Ba2 Cu4 Ge1 Sb3 in C222, no. 21, Bi on the Sb site (4-fold site), 1 of 9 replaced by DFT-PBEsol -> substitution energy 0.42 eV